First-principles data

non-crystalline Si3N4 with 4.3 surface NH2 and 4.3 surface NH per square nanometer, reaction PhCOOH → C7H5O2* + H* (by O-H scission, opening one of the surface's Si-N bonds; PhCOOH = benzoic acid), 1.16 nm² periodic slab, gas held at 10 Pa by transition-state theory on HSE06-D3(BJ)//r²SCAN+rVV10 (remark: r2SCAN+rVV10 missed its lab check on sticking probabilities; its edge-sharing tetrahedra may be unusually reactive; one patch of a glass that a learned potential made; the saddle covers only part of the step; the slab has a lower form; with estimated vibrations) → Arrhenius activation energy at 250 °C, relative to the adsorbed state 0.59 eV, log10[k(250 °C)/s⁻¹] for the adsorbed precursor state reacting 7.2, decadic logarithm of the reverse reaction rate constant, k in s⁻¹, at 250 °C 6.8, base-10 logarithm of the per-site forward rate in s⁻¹ at 250 °C, assuming no reverse reaction 4.1